Computed values

calcium nickel iridium oxide Ca₇NiIr₂O₁₂ (R32) by r²SCAN+U (remark: may be too low, without LO-TO splitting) → highest phonon frequency 667 cm-1
palladium bromide PdBr₂ (C2/c) by r²SCAN+rVV10 → highest phonon frequency 264 cm-1, mean phonon frequency 134 cm-1, Debye temperature of the mean phonon frequency 257 K, widest phonon gap 23 cm-1, zero point energy 24.9 meV/atom, isochoric specific heat at 298 K 0.269 J/(g K)